rhombohedral SnAsTe$_3$ (R3m)
functional: optB86b-vdW
exfoliation energy: 27.8 meV/Å²